{"formula": "Al2GaInN4", "sg": "P3m1, no. 156", "case": "+1% uniaxial strain along [0001]", "xc": "DFT (PBE)", "strain averaged over the two transverse directions [%]": -0.208}
{"formula": "SnGe2Te3", "sg": "P-3m1, no. 164", "case": "+3% uniaxial strain along [11-20]", "xc": "DFT (PBEsol)", "strain averaged over the two transverse directions [%]": -0.774}
{"formula": "Al3InC3", "sg": "P-6m2, no. 187", "case": "-0.75% uniaxial strain along [1-100]", "xc": "DFT (PBEsol)", "strain averaged over the two transverse directions [%]": 0.253}
{"formula": "GaInN2", "sg": "P3m1, no. 156", "case": "+1.2% uniaxial strain along [1-100]", "xc": "DFT (PBE)", "strain averaged over the two transverse directions [%]": -0.309}
{"formula": "MgSiNSb", "sg": "P3m1, no. 156", "case": "+2% uniaxial strain along [0001]", "xc": "DFT (PBEsol)", "strain averaged over the two transverse directions [%]": -0.271}
{"formula": "Cd2SeTe", "sg": "R-3m, no. 166", "case": "+1.2% uniaxial strain along [0001]", "xc": "DFT (PBEsol)", "strain averaged over the two transverse directions [%]": -0.411}
{"formula": "wurtzite ZnO", "sg": "P63mc", "case": "+1% uniaxial strain along [11-20]", "xc": "DFT (PBE)", "strain averaged over the two transverse directions [%]": -0.352}
{"formula": "AlIn6P4As3", "sg": "R3m, no. 160", "case": "+1% uniaxial strain along [0001]", "xc": "DFT (PBEsol)", "strain averaged over the two transverse directions [%]": -0.231}
{"formula": "Ga3InSe2S2", "sg": "P3m1, no. 156", "case": "-1.5% uniaxial strain along [1-100]", "xc": "PBE+D3(BJ)", "strain averaged over the two transverse directions [%]": 0.346}
{"formula": "SnPbTe2", "sg": "P4/mmm, no. 123", "case": "+1.6% uniaxial strain along [001]", "xc": "r2SCAN meta-GGA", "strain averaged over the two transverse directions [%]": -0.075}
{"formula": "NbVBa2O6", "sg": "P4/mmm, no. 123", "case": "-0.75% uniaxial strain along [001]", "xc": "DFT (PBEsol)", "strain averaged over the two transverse directions [%]": 0.165}
{"formula": "CuSe", "sg": "P4/nmm, no. 129", "case": "+0.8% uniaxial strain along [110]", "xc": "PBE+D3(BJ)", "strain averaged over the two transverse directions [%]": -0.251}
{"formula": "2H-WSe2", "sg": "P63/mmc", "case": "-1.2% uniaxial strain along [0001]", "xc": "PBE+D3(BJ)", "strain averaged over the two transverse directions [%]": 0.075}
{"formula": "1T-HfS2", "sg": "P-3m1", "case": "+1% uniaxial strain along [1-100]", "xc": "PBE+D3(BJ)", "strain averaged over the two transverse directions [%]": -0.170}
{"formula": "corundum-type V2O3", "sg": "R-3c, no. 167", "case": "+1.5% uniaxial strain along [0001]", "xc": "DFT (PBE)", "strain averaged over the two transverse directions [%]": 1.617}
{"formula": "NbLiO2", "sg": "P63/mmc, no. 194", "case": "-3.6% uniaxial strain along [0001]", "xc": "DFT (PBEsol)", "strain averaged over the two transverse directions [%]": 0.332}
{"formula": "Al8BC5", "sg": "R-3m, no. 166", "case": "-0.8% uniaxial strain along [0001]", "xc": "DFT (PBEsol)", "strain averaged over the two transverse directions [%]": 0.143}
{"formula": "Sm2YCdZn4", "sg": "R-3m", "case": "-3% uniaxial strain along [0001]", "xc": "DFT-LDA", "strain averaged over the two transverse directions [%]": 0.590}
{"formula": "Co6NbTa", "sg": "P-6m2, no. 187", "case": "-2.4% uniaxial strain along [0001]", "xc": "DFT (PBEsol)", "strain averaged over the two transverse directions [%]": 0.641}
{"formula": "Ni6CoFe7", "sg": "P4/mmm, no. 123", "case": "-1.2% uniaxial strain along [001]", "xc": "DFT (PBEsol)", "strain averaged over the two transverse directions [%]": 0.528}
{"formula": "defect chalcopyrite Ga2HgS4", "case": "-1% uniaxial strain along [001]", "xc": "DFT (PBEsol)", "strain averaged over the two transverse directions [%]": 0.404}
{"formula": "Al2CoRu", "sg": "P4/mmm, no. 123", "case": "+2% uniaxial strain along [110]", "xc": "DFT (PBEsol)", "strain averaged over the two transverse directions [%]": -0.580}
{"formula": "β-PbO2", "case": "-2% uniaxial strain along [001]", "xc": "DFT (PBE)", "strain averaged over the two transverse directions [%]": 0.926}
{"formula": "AlSc4N5", "sg": "R-3m, no. 166", "case": "+1.2% uniaxial strain along [0001]", "xc": "DFT (PBEsol)", "strain averaged over the two transverse directions [%]": -0.203}